DFT results

Formula & Space group & Case & Method & Remark & Result \\
\hline
SiH4 on the (101) face of low-cristobalite SiO2 bearing 4.9 single silanol groups per nm² & - & molecular adsorption, coverage 0.61 nm⁻² & r2SCAN+rVV10 & - & adsorbate charge state from Bader charge analysis (net charge, electron gain negative) 0.01 e; vacuum level shift upon adsorption 0.01 eV \\
Si(OH)3-OSi(OH)3 cluster model of SiO2 at the second transition state of silicon–oxygen bond scission by HF2⁻ in aqueous medium & - & 1 further explicit water, etchant at 1 mol/L, associative path; at this point: Si-O breaks and H transfer & B3LYP-D4/C-PCM & - & length of the Si–O bond to the leaving group 1.955 Å; imaginary frequency magnitude 134 cm-1 \\
WSi2 & I4/mmm & C11b structure, in hydrostatic tension & r2SCAN meta-GGA & - & stored elastic energy at 0.8% mean normal strain 5.5 meV atom⁻¹; stored elastic energy at 2% mean normal strain 32.8 meV atom⁻¹; stored elastic energy at 4% mean normal strain 122.8 meV atom⁻¹; stored elastic energy at 6% mean normal strain 258.4 meV atom⁻¹; stored elastic energy at 8% mean normal strain 429.6 meV atom⁻¹ \\
gas-phase electron-impact dissociative ionization MoF2Cl + e⁻ → F⁺ + MoFCl + 2e⁻ & - & - & ωB97M-V//ωB97X-D3(BJ) & not checked against measurements & minimum energy thermochemically required for the reaction at 0 K 22.76 eV \\